First-principles data

With r²SCAN, we obtain for SrRh2P4O14 in P-1 (remark: without LO-TO splitting) a highest Γ-point phonon frequency of 1214 1/cm.